Crystal  System  Functional  Interatomic distance r(B–Be) to the 5th closest Be atom [angstrom]  B–Be stretching force constant for the 5th nearest Be atom [eV/Å²]  Interatomic distance r(B–Be) to the 6th closest Be atom [angstrom]  B–Be stretching force constant for the 6th nearest Be atom [eV/Å²]
wurtzite BeO  B(O), charge state -3  DFT (r2SCAN)  1.78  7.8  1.98  1.2